GeIr2O7 in P21/c | r2SCAN+rVV10 | formation energy -1.08 eV/atom